With r²SCAN, we obtain for Ba2ScTaO6 (barium scandium tantalum oxide) in P4/mmm (remark: doubtful) an electron effective mass of 0.47 m₀. With HSE06@PBE, we obtain for In2Ga6Se5S3 in P3m1 (-1.5% isotropic strain within the (0001) plane) a theoretical band gap of 1.8 eV. Calculations on Na3AgO (sodium silver oxide) in Pm-3m (-0.8% isotropic strain within the (001) plane) with HSE06@PBE yield a theoretical band gap of 0.5 eV. With PBE, we obtain for YAl3 in Fm-3m a ρ of 3.516 g/cm^3, a mean nearest-neighbour distance of 2.965 angstrom, a lattice parameter along the a axis of 6.846 angstrom and an average distance from the Al site to its 8 nearest neighbors of 2.965 angstrom. Experiment gives YAl3 (hexagonal, high-temperature) a density of 3.6 g/cm³. With PET-OMat-S (machine-learned potential), we obtain for Ni2Cu3Al intermetallic in Pm (-1.2% isotropic strain within the (001) plane) a volume of 12 Å³ per atom. With PBEsol, we obtain for BaSrTi2O6 in Pm (-1.6% biaxial strain in the (100) plane) an electron effective mass of 0.56 m₀. Calculations on LaIr2 intermetallic in Fd-3m with PBEsol (remark: doubtful) yield an electronic DOS in a window of about ±0.2 eV centered on the Fermi energy of 0.530 states/eV per atom. Calculations on Na6AsBi in P-6m2 with PBE yield a ΔHf of -0.4 eV atom⁻¹. Calculations on CrSe2 (chromium selenide) in Pa-3 with r2SCAN+rVV10 yield a volume of 19 Å³ per atom. With PBE+D3(BJ), we obtain for WNb2ReS8 (tungsten niobium rhenium sulfide) in P-6m2 an electronic DOS in a window of about ±0.4 eV centered on the Fermi energy of 0.522 states/eV per atom. With PBEsol, we obtain for CoNiSi4 (cobalt nickel silicide) in C2/m ((001) biaxial strain, ε∥ = -2.4%, ε⊥ = 0) an electronic DOS in a window of about ±0.4 eV centered on the Fermi energy of 0.165 states/eV per atom, a ΔE vs. the undeformed cell of 20.72 meV atom⁻¹ and an average in-plane stress (tensile positive) of -11.52 GPa. With PBE+D3, we obtain for CdBiO2Cl in P21/m (uniaxial [001] strain of +0.5%) (remark: doubtful) a hole eff. mass (directional harmonic avg.) of 1.488 m₀.